Simulation summary

r2SCAN+rVV10 gives lithium hexachloroniobate (R-3, rhombohedral) a density ρ of 2.83 g/cm^3, a decomposition energy (negative if stable) of 21 meV atom⁻¹ and a cohesive energy (E_coh) of 3.73 eV/atom.